Calculated properties

crystal  case  theory  remark  result
a-SiO2 with 4.1 OH/nm²  reaction O-H* + O-Fe(C5H5)* → (O)2Fe* + CpH (later ligand exchange; following O-H* + FeCp2 → O-Fe(C5H5)* + CpH; the grafted Fe is bonded to one O and one OH of the surface), periodic surface cell, 1.45 nm²  HSE06-D3(BJ)//r2SCAN+rVV10  r2SCAN+rVV10 missed its lab check on barriers; a spin crossing wasn't calculated; a structure isn't fully relaxed; its electronic state is in doubt; may be largely strain; one patch of a glass that a learned potential made; the path was followed in a higher electronic state  activation barrier 2.13 eV; overall barrier (largest rise from any state to a later one, desorption included) 2.13 eV
β-phase Si3N4(0001) at coverages of 6.0 NH2 nm⁻² and 6.0 NH nm⁻²  reaction N-H* + N-Si(NH2)3* → (N)2Si(NH2)2* + NH3 (condensation; following N-H* + SiCl4 → N-SiCl3* + HCl and then N-SiCl3* + NH3 → N-SiCl2(NH2)* + HCl and then N-SiCl2(NH2)* + NH3 → N-SiCl(NH2)2* + HCl and then N-SiCl(NH2)2* + NH3 → N-Si(NH2)3* + HCl; the grafted Si is bonded to one NH of the surface), slab area 1.50 nm² per cell  HSE06-D3(BJ)//r2SCAN+rVV10 with a CCSD(T) cluster correction  not checked against measurements; a higher saddle may lie on the way  activation barrier 2.18 eV
H-Ge(111) surface with each top Ge atom singly terminated  etch step (*Ge)Si(OH)3 + HCl(g) → *GeH + SiCl(OH)3(g) (HCl breaking the last Si-Ge back bond), supercell cross-section 1.25 nm²  rev-vdW-DF2//r2SCAN+rVV10  r2SCAN+rVV10 missed its lab check on barriers  activation barrier (from the adsorbed state) 1.10 eV; transition-state energy (relative to the separated reactants) 0.74 eV; reverse barrier (from the adsorbed products) 1.51 eV